Calculated properties

[ωB97M-V/SMD//B3LYP-D4] first intermediate in the aqueous cleavage of the Si-O bond of Si(OH)F2-OSi(OH)3 (a cluster model of SiO2) by F⁻ with NH4⁺, 3 further explicit waters, etchant at 1 mol/L, its parts already together, associative path; at this point: adduct: Wiberg bond index (WBI) for the Si-O bond to the departing group = 0.68, q_IAO(central Si) = 2.00 e, IAO partial charge of the leaving oxygen atom = -1.03 e
[ωB97M-V/SMD//B3LYP-D4] third transition state in the aqueous cleavage of the Si-O bond of Si(OSiH3)2F-OSiH3 (a cluster model of SiO2) by acid hydrolysis with H3O⁺, 3 further explicit waters, etchant at 1 mol/L, associative path; at this point: Si-O breaks: Wiberg bond index (WBI) for the Si-O bond to the departing group = 0.19, q_IAO(central Si) = 1.97 e, IAO partial charge of the leaving oxygen atom = -0.86 e